Calculated properties

rev-vdW-DF2 predicts that the reaction Ru(CH3)Cp(CO)2* → Ru(CH3)Cp(CO)* + CO* on Ru(0001) precovered with 7.5 NH per nm² (1.59 nm² cell) (remark: this method missed its lab check on clean surfaces' barriers; the layer has a lower arrangement that the search missed) has an activation energy (Ea) relative to the adsorbed reactant state of 0.21 eV, a transition-state energy relative to the gas-phase reactant of -1.96 eV and a ΔETS relative to the clean surface (gas-phase reference for both) of 0.68 eV.

transition-state theory on PBEsol with r²SCAN+rVV10's prefactor predicts that a single Pt adatom on Mo(211) (remark: the same calculation in r2SCAN+rVV10 missed its lab check on barriers) has a hopping rate per path in the second easiest direction at 25 °C of 2.2e-10 s⁻¹, a hopping rate per path in the second easiest direction at 100 °C of 5.1e-06 s⁻¹, a hopping rate per path in the second easiest direction at 250 °C of 0.49 s⁻¹ and a hopping rate per path in the second easiest direction at 400 °C of 280 s⁻¹.